First-principles data

[rev-vdW-DF2] Ru(0001) with no preadsorbed species, band of the symmetric W-C stretch of C bonded to O and W (one mode per cell) at the reacting site after the step W(CO)6 → W(CO)5* + CO*, 1.0 nm² supercell (remark: the product may have lower forms): mean bond distance of the stretching bonds = 2.037 angstrom
[r2SCAN+rVV10] α-cristobalite SiO2(101) with 4.9 single silanols per nm², band of the O-H stretch of weakly hydrogen-bonded OH bonded to Si and Zn (one mode per cell) at the reacting site before the step Zn-O-H* + HfCl4 → Zn-O-HfCl3* + HCl (earlier: ZnMe2 binds at O-H and loses Me as CH4, then H2O replaces the grafted group's Me with OH, releasing CH4), 1.6 nm² cell: mean bond distance of the stretching bonds = 0.970 angstrom, bond-parallel Cartesian force constant k∥ between the two bonded atoms = 46.6 eV/Å², H···O hydrogen bond distance = 2.44 angstrom
[r2SCAN+rVV10] β-Si₃N₄(0001) covered with NH₂ (6.0 nm⁻²) and NH (6.0 nm⁻²), band of the antisymmetric N-H stretch of weakly hydrogen-bonded NH2 bonded to Si (3 modes per cell) at the reacting site before the step N-H* + SiPh(OMe)3 → N-SiPh(OMe)2* + MeOH, 1.5 nm² supercell: mean bond distance of the stretching bonds = 1.011 angstrom, bond-parallel Cartesian force constant k∥ between the two bonded atoms = 41.8 eV/Å², H···N hydrogen bond distance = 2.24 angstrom
[DFT (PBEsol)] Mo(110) with no preadsorbed species, band of the symmetric N-C stretch of CH3 bonded to N (one mode per cell) at the reacting site after the step SiMe3(NMe2) → SiMe3* + NMe2*, 1.1 nm² supercell (remark: the product may have lower forms): mean bond distance of the stretching bonds = 1.462 angstrom
[DFT (PBEsol)] a-InGaZnO₄ surface at a coverage of 6.9 OH/nm², band of the Si-H stretch of SiH3 bonded to O (the highest in wavenumber of 3 such; one mode per cell) at the reacting site before the step O-SiH3* + H2O → O-SiH2(OH)* + H2 (earlier: SiH3(NiPr2) binds at O-H and loses NiPr2 as HNiPr2), 1.2 nm² supercell (remark: one small patch, and a learned potential made the glass): mean bond distance of the stretching bonds = 1.496 angstrom
[DFT (PBEsol)] bare W(110), band of the Mo-Cl stretch of Cl bonded to Mo (one mode per cell) at the reacting site after the step MoO2Cl2 → MoO2Cl* + Cl*, 1.1 nm² cell (remark: the product may have lower forms): mean bond distance of the stretching bonds = 2.277 angstrom
[rev-vdW-DF2] hydroxylated alpha-Al₂O₃ (0001) carrying 15.3 × 10¹⁴ bridging OH/cm², band of the O-H stretch of weakly hydrogen-bonded OH bonded to two Al (the higher in wavenumber of 2 such; one mode per cell) at the reacting site before the step O-H* + O-SiMe2(NMe2)* → (O)2SiMe2* + HNMe2 (earlier: SiMe2(NMe2)2 binds at O-H and loses NMe2 as HNMe2), 1.4 nm² supercell: mean bond distance of the stretching bonds = 0.966 angstrom
[rev-vdW-DF2] hydroxylated m-HfO₂(-111) with 2.3 terminal and 2.3 bridging OH groups per nm², band of the O-H stretch of weakly hydrogen-bonded OH bonded to Hf (one mode per cell) at the reacting site after the step O-H* + RuCp2 → O-Ru(C5H5)* + CpH, 1.3 nm² supercell (remark: the product may have lower forms): mean bond distance of the stretching bonds = 0.974 angstrom
[rev-vdW-DF2] (2×1) reconstruction of clean Si(001), band of the symmetric Si-C stretch of C bonded to four Si (mixed with the motion of the slab's own bonds; skeletal bend at C bonded to four Si; one mode per cell) at the reacting site after the step SiH2Cl2(g) → SiHCl2* + H* (at the two atoms of one dimer (bare Si and bare C)), 2.4 nm² supercell (remark: the product may have lower forms): mean bond distance of the stretching bonds = 1.972 angstrom
[r2SCAN+rVV10] O/Ir(111) at θ = 1/4 ML, fcc hollow sites, (2×2), band of the antisymmetric Ru-C stretch of CH bonded to two C and Ru (mixed with the skeletal bend at Ru bonded to 10 C; skeletal bend at C bonded to three C and Ru; the higher in wavenumber of 2 such; one mode per cell) at the reacting site after the step Ru(EtCp)2 → C14H17Ru* + H* (Ru(EtCp)2 dissociates at a C-H bond of an ethyl's CH3), 1.0 nm² supercell (remark: the product may have lower forms): mean bond distance of the stretching bonds = 2.192 angstrom, bond-parallel Cartesian force constant k∥ between the two bonded atoms = 5.9 eV/Å², proportion of the band due to the named motion = 38 %
[rev-vdW-DF2] Ge(100)-(2×1), with one OH and one H on each dimer, and every OH on the same side of the row, band of the N-C stretch of CH3 bonded to N (mixed with the C-C stretch of CH3 bonded to C; the lower in wavenumber of 2 such; one mode per cell) at the reacting site after the step O-H* + Hf(NEtMe)4 → O-Hf(NEtMe)3* + HNEtMe, 1.3 nm² cell (remark: the product may have lower forms): mean bond distance of the stretching bonds = 1.458 angstrom